According to r2SCAN+D3(BJ)+SOC, a (112̄0) slab of trigonal TiTa₂WN₄ in P3m1, #156 (t_film = 5.8 Å) has a density of states N(E) averaged over approximately E_F ± 0.2 eV of 0.604 states/eV per atom.
At the MS-PBEl level, orthorhombic NiBi in Cmcm, #63 shows a density of states N(E) averaged over approximately E_F ± 0.2 eV of 0.613 states/eV per atom and a mean magnitude of the group velocity on the Fermi surface of 5.430 10⁵ m/s.
According to DFT-r2SCAN, rhombohedral La₂Y₂Zn₃Ga in R3m, #160 has an E_f of -0.42 eV atom⁻¹.
According to DFT-r2SCAN, Fe substituting for Ta (site 1 of 2) in 6R-TaS2 in R3m (1 in 8) (remark: doubtful: it includes the strain energy of another functional's geometry) has an energy of substitution of 2.33 eV.
At the SCAN+rVV10 level, a (001) slab of monoclinic Zn₂ZrF₈ in C2/m, #12 (t_film = 12.8 Å) shows a calculated E_g of 5.31 eV.
According to DFT-r2SCAN, Ag substituting for In in AuCu4In in F-43m (1 in 4) has an a-axis lattice constant of 6.941 Å, a ⟨d⟩ from the doped site to its 16 NNs of 2.893 Å and a ΔV/V (per-atom volumes) of -0.889 %.
According to vdW-DF-cx, a neutral Zr-on-In antisite in Zr8In2C3N3 in P-3m1 (48-atom cell, from the pure elements) (remark: doubtful: it includes the strain energy of another functional's geometry) has a defect formation enthalpy ΔH_f of 1.47 eV.
According to DFT-PBEsol, a N-on-O substitution (NO) (next to 3 Ni) in rhombohedral Ni₃ZnO₇ in R3̄, #148 (1 out of 28) has a total spin moment m_s of the cell of 1 μ_B and a maximum spin magnetic moment on a single atom of 0.330 μ_B.
According to DFT-r2SCAN, a neutral native Nb interstitial (Nbᵢ) in rhombohedral Nb₂AuC in R3̄m, #166 (cell size N_atoms = 28) has a greatest distance moved by any host atom of 0.925 Å.
According to rVV10, a two-dimensional crystal of monoclinic Mo₂STe₃ in C2/m, #12 (thickness of 2 layers) has a conduction band minimum below the vacuum level of 3.90 eV.
According to DFT-PBEsol, a Zn-on-Co substitution (ZnCo) (site 2 of 3) in orthorhombic La₂Co₅B₄ in Fmmm, #69 (1 out of 15) has an energy of substitution of 1.69 eV.
According to DFT-r2SCAN, a (110) slab of orthorhombic MnFe₃PtPd in Pmm2, #25 (t_film = 8.5 Å) has a magnetic moment per atom of 2.32 μB per atom.
According to DFT-r2SCAN, orthorhombic TiSi₃O₈ in Immm, #71 has an E_f of -2.95 eV atom⁻¹.
At the DFT-PBEsol level, Ru substituting for As in Cu3AsS4 in P-43m (1 in 4) shows a density of states N(E) averaged over approximately E_F ± 0.4 eV of 0.412 states/eV per atom.
According to DFT-HSE06, a Zn-on-Cu substitution (ZnCu) in rhombohedral K₅CuSb₂ in R3̄m, #166 (1 out of 4) (remark: doubtful: it includes the strain energy of another functional's geometry) has an energy of substitution of 0.59 eV.
At the LAK level, a (112̄0) slab of rhombohedral In₄GaAs₅ in R3m, #160 (t_film = 6.4 Å) (remark: doubtful: it includes the strain energy of another functional's geometry) shows a surface formation energy of 0.59 J/m^2.